Computed values

At the DFT (r2SCAN) level, cubic SrCd (Pm-3m) shows a crystal density of 5.04 g cm⁻³, a formation energy ΔEcp relative to the most competing phases of -14 meV atom⁻¹, a cohesive energy of 1.77 eV atom⁻¹ and a total density of states (TDOS) at EF of 0.69 per eV per atom.

At the the Bethe-Salpeter equation for an X-ray absorption spectrum (on r²SCAN's bands) level, monoclinic Ba5Bi2O2 (C2/m) (element: O) shows a X-ray absorption cross section at the first maximum of the oxygen K edge from the Bethe–Salpeter equation of 1.28 Mb.